ScGaO3 (R32)
functional: HSE06
calculated E_gap: 5.7 eV

B₂CTe (R3m), Se-for-Te substitution, sublattice concentration 1/7
functional: r²SCAN
remark: doubtful: it includes the strain energy of another functional's geometry
substitutional energy: -2.1 eV

Sn5Si2Ge (I-42m)
functional: GFN1-xTB (tight binding)
atomic volume: 29 Å^3/atom

PbCdTe₂ (R3m)
functional: PBE+D3(BJ)
wavenumber of the lowest-lying optical phonon at the Brillouin zone centre (negative if imaginary): 19.04 cm^-1

(1 0 0)-oriented Si₃GeSn₂ surface (Imm2), film thickness: 6.2 Å, termination: H
functional: PBE
CBM depth below vacuum: 3.7 eV

InGaNAs (R3m)
functional: PBE
a: 3.713 Å
c-axis length: 19.84 Å
density: 5.751 g/cm³
average nearest-neighbor distance ⟨dNN⟩: 2.274 Å
shortest interatomic contact: 2.183 Å

PbSnS₂ (Amm2), neutral Sn-on-S antisite (5-fold site), calculated in a cell of 24 atoms
functional: LDA
calculated energy gap between occupied and unoccupied states: 0.000 eV

(0 1 0)-oriented ordered GeS₀.₅Te₀.₅ surface (Cm), 8.1 Å thin film
functional: PBE
average nearest-neighbor distance ⟨dNN⟩: 2.528 Å
separation of the film's two opposite outermost atomic planes: 6.387 Å
shortest interatomic contact: 2.389 Å

CoAg (P4/mmm)
functional: EAM (force field)
remark: doubtful: the cell and its end members may not have kept one structure
mixing enthalpy (reference states: Ag and Co, both in space group Fm3̄m): 199.2 meV atom⁻¹

silicon dioxide, slab cut parallel to the (100) plane, around 8 angstroms thick, outermost oxygen swapped out for selenium
functional: PBE
average nearest-neighbor distance ⟨dNN⟩: 1.881 Å
separation of the outermost nuclei along the surface normal: 9.767 Å
nearest-neighbor distance between a substituted site and the rest of the film: 2.387 Å

(112̄0)-oriented SnGe₄Si surface (P3m1), film thickness: 8.2 Å, termination: H
functional: PBEsol
ionization potential (IP): 4.5 eV

MgCd₂ZnHg₂O₆ (Cm)
functional: PBEsol
density: 7.480 g/cm³
average nearest-neighbor distance ⟨dNN⟩: 2.063 Å
a: 13.08 Å
b: 3.445 Å
c-axis length: 8.269 Å
conventional unit cell angle β: 104.7 degrees

(0 1 0)-oriented ordered In₀.₇₅Ga₀.₂₅P surface (Cm), 8.2 Å thin film
functional: r²SCAN
ionization potential (IP): 5.5 eV

InGaSe2 (P3m1), sheet, 2 layers
functional: PBE+D3(BJ)
ionization potential (IP): 5.7 eV

β-Si3N4 (P63/m), In substituting for Si, 1 in 12
functional: PBE
remark: doubtful: the moment doesn't fit the electron count, so bands are partly filled on this k-mesh
total magnetic moment per cell: 0.669 μ_B
max. atomic spin moment ms: 0.203 μ_B

Pt3Ge (C2/m), (010) surface, 7.8 Å film
functional: PBEsol
density of states N(E) averaged over approximately EF ± 0.2 eV: 0.677 states/eV per atom

Zr4CN3 (P4/mmm), under +2.4% of biaxial strain in the (001) plane
functional: PBE
density of states N(E) averaged over approximately EF ± 0.4 eV: 0.314 states/eV per atom

GaAlNAs (P3m1), neutral missing N atom (next to 4 Al), calculated in a cell of 32 atoms
functional: PBEsol
average outward movement of the atoms coordinating the defect site: -0.041 Å
maximum host-atom displacement: 0.599 Å

Bi3Se4 (R-3m)
functional: LDA
density of states N(E) averaged over approximately EF ± 0.2 eV: 0.389 states/eV per atom

α-KHF2 (I4/mcm)
functional: PBEsol
calculated min. direct gap: 7.153 eV

rock-salt YSb (Fm-3m), (001) surface, 12.2 Å film
functional: PBE
E_vac − EF: 3.9 eV

tantalum(IV) selenide (P6₃/mmc)
functional: LDA
D(EF): 0.924 states/eV per atom

C15 CaIr₂ (Fd3̄m), Ni-for-Ir substitution, sublattice concentration 1/16
functional: revTPSS
remark: doubtful: it includes the strain energy of another functional's geometry
substitutional energy: 0.1 eV

Ta₂NbVN₄ (P3m1)
functional: r²SCAN
density of states N(E) averaged over approximately EF ± 0.4 eV: 0.248 states/eV per atom

ordered Ta₀.₅Nb₀.₅SiC₂ (P3m1), Bi-for-Si substitution (site 1 of 2), sublattice concentration 1/8
functional: PBEsol
density of states N(E) averaged over approximately EF ± 0.4 eV: 0.356 states/eV per atom

HfSn3S8 (Cm), neutral S vacancy (site 8 of 8), 24-atom cell, from the pure elements
functional: optB86b-vdW
remark: doubtful: it includes the strain energy of another functional's geometry
ΔEf: 1.7 eV

NaSnP (Cmc21), S substituting for P, under +1% of biaxial strain in the (10-10) plane (on the ordered crystal's own axes), 1 in 8
functional: PBE
substitutional energy: -0.4 eV

SnPbGe₂Se₃S (Cm)
functional: optB86b-vdW
directionally averaged hole effective mass (harmonic mean): 0.661 mₑ

(1 1 0)-oriented sphalerite zinc telluride surface, 10.9 Å thin film
functional: PBE+D3(BJ)
remark: doubtful: it includes the strain energy of another functional's geometry
surface energy γ: 0.5 J m-2
expt.: surface energy 0.56 J/m² ((110) face, fracture energy, fracture experiments)

(1 0 0)-oriented ordered PbSe₀.₆Te₀.₄ surface (C2/m), 12.7 Å thin film
functional: vdW-DF
remark: doubtful: it includes the strain energy of another functional's geometry
surface energy γ: 0.4 J m-2

(0 1 0)-oriented iron tetraboride surface (Pnnm), 7.9 Å thin film
functional: PBEsol
total magnetic moment per atom: 0.1 μB/atom

TaNbWSi₆ (P2)
functional: PBEsol
a: 4.700 Å
b: 6.524 Å
c-axis length: 4.728 Å